Crystal & Symmetry & Case & Functional & Computed band gap [eV] & observed \\
\hline
cubic STO & Pm-3m & at a pressure of 6 GPa & GW (G0W0@PBE) & 3.40 & SrTiO3 (cubic perovskite, Pm-3m) at ambient pressure: band gap = 3.18 eV \\